Task: estimate the r2SCAN result for the (1 1 0) surface of CsCl-type CaPd (space group Pm-3m, No. 221) (14.7 Å thick).
Answer: average nearest-neighbor distance 2.949 Å, separation of the film's two opposite outermost atomic planes 12.67 Å and closest atom–atom distance 2.872 Å

Task: estimate the PBEsol result for the (1 0 0) surface of orthorhombic InGaSSe (space group Pmn21, No. 31) (11.7 Å thick).
Answer: average nearest-neighbor distance 2.384 Å, separation of the film's two opposite outermost atomic planes 10.25 Å and closest atom–atom distance 2.188 Å

Q: What does r2SCAN give for the (010) surface of MnFeGe (space group Pmmn) (5.7 Å film)?
A: The average nearest-neighbor distance is 2.490 Å, the separation of the film's two opposite outermost atomic planes is 4.115 Å and the closest atom–atom distance is 2.441 Å.

Q: What does HSE06 give for the (0 0 1) surface of monoclinic UPb2TeO8 (space group P21/c, No. 14) (11.9 Å thick)?
A: The average nearest-neighbor distance is 1.957 Å, the separation of the film's two opposite outermost atomic planes is 11.52 Å and the closest atom–atom distance is 1.791 Å.

Task: estimate the PBEsol result for the (0 0 1) surface of monoclinic FeCo2 (space group C2/m, No. 12) (11.9 Å thick).
Answer: average nearest-neighbor distance 2.351 Å, separation of the film's two opposite outermost atomic planes 10.93 Å and closest atom–atom distance 2.281 Å

Task: estimate the r2SCAN result for the (1 1 0) surface of monoclinic BaMg3Ga2 (space group C2/m, No. 12) (8.8 Å thick).
Answer: average nearest-neighbor distance 2.811 Å, separation of the film's two opposite outermost atomic planes 8.102 Å and closest atom–atom distance 2.487 Å

Q: What does r2SCAN give for the (1 1 0) surface of orthorhombic La3Pd (space group Cmcm, No. 63) (11.0 Å thick)?
A: The average nearest-neighbor distance is 2.949 Å, the separation of the film's two opposite outermost atomic planes is 9.892 Å and the closest atom–atom distance is 2.853 Å.

Task: estimate the r2SCAN result for the (110) surface of TiVFeCo (space group F-43m) (8.2 Å film) (remark: doubtful).
Answer: average nearest-neighbor distance 2.449 Å, separation of the film's two opposite outermost atomic planes 6.468 Å and closest atom–atom distance 2.353 Å

Task: estimate the r2SCAN result for the (0 1 0) surface of monoclinic Ca3Pt4Si2 (space group C2/m, No. 12) (6.4 Å thick).
Answer: average nearest-neighbor distance 2.515 Å, separation of the film's two opposite outermost atomic planes 4.380 Å and closest atom–atom distance 2.284 Å

Q: What does HSE06 give for the (010) surface of Cd2Zn3Se2Te3 (space group Cm) (6.4 Å film)?
A: The average nearest-neighbor distance is 2.545 Å, the separation of the film's two opposite outermost atomic planes is 4.753 Å and the closest atom–atom distance is 2.398 Å.

Q: What does r2SCAN+D3(BJ) give for a free-standing 2D crystal of monoclinic MoVS3Se (space group Cm, No. 8) (2-layer)?
A: The average nearest-neighbor distance is 2.375 Å, the height difference Δz between the highest and lowest atoms is 9.281 Å and the mean layer spacing is 6.138 Å.

Q: What does r2SCAN give for the (001) surface of CaNiGa4 (space group Pmma) (6.8 Å film)?
A: The average nearest-neighbor distance is 2.576 Å, the separation of the film's two opposite outermost atomic planes is 5.320 Å and the closest atom–atom distance is 2.327 Å.